Computed values

Compound, Symmetry, System, Functional, Remark, Surface energy σ [J m⁻²]
Cs2MgTe2, Ibam, (100) surface, r2SCAN+rVV10, -, 0.26
Sc-Ru-Al compound Sc2RuAl3, P63/mmc, (20-21) surface, r2SCAN meta-GGA, -, 1.73
Cd-Ga-Bi compound Cd2GaBi5, Cm, (3 1 -2) surface, r2SCAN+rVV10, -, 0.47
NiAs-type AlP, P63/mmc, (10-12) surface, r2SCAN meta-GGA, -, 0.77
lanthanum tin antimonide La2SnSb, Cmcm, (1 1 1) surface, DFT (PBEsol), -, 0.69
In-Bi compound In5Bi3, I4/mcm, (1 0 1) surface, RPBE, perhaps lowered by a distortion, 0.16
LaNiZn, P-62m, "(21-30) surface, no spin", r2SCAN meta-GGA, -, 1.09
vanadium selenide V5Se4, C2/m, (4 0 -3) surface, r2SCAN meta-GGA, -, 0.51